Simulation summary

TbNi₄Au (space group #216) / DFT-PBEsol / length of lattice vector a: 6.846 Å; vs observed: a = 7.094 Å (MgSnCu4 type, X-ray diffraction)
CaRhSi (space group P4/nmm), (101) surface, 14.0 Å film / HISS (remark: doubtful: it includes the strain energy of another functional's geometry) / E$_{surf}$: 1.24 J m-2
monoclinic YScN$_{2}$ (space group No. 10) / N12 / computed gap between the highest occupied and lowest unoccupied levels: 0.000 eV
HfTaAl4 (space group F-43m), Zr substituting for Hf, 1 in 4 / DFT-PBEsol / electronic density of states near the Fermi level (within about 0.4 eV): 0.460 states/eV per atom